Formula & Symmetry & System & Theory & Remark & Result \\
\hline
Sn3TeSe8 & - & sheet & DFT-LDA & - & calculated widest gap near the Fermi level 0.339 eV; calculated gap between filled and empty levels 0.339 eV \\
trigonal HfPt$_{2}$S$_{3}$Se$_{3}$ & P3m1 & Br$_{S}$ (site 1 of 3), substituted fraction x = 1/12 & DD-r2SCANH & doubtful: the moment doesn't fit the electron count, so bands are partly filled on this k-mesh & calculated widest gap near the Fermi level 0.397 eV; calculated gap between filled and empty levels 0.000 eV; net spin moment of the cell 0.504 μB; largest spin moment on one atom 0.066 μB \\